First-principles data

Calculations on CuFe5Se6 in R-3, No. 148 with PBEsol yield a DOS within ~0.4 eV of EF of 0.977 states/eV per atom, a spin polarization around the Fermi energy of -38.58 % and a largest local magnetic moment (spin contribution) of 2.634 Bohr magnetons.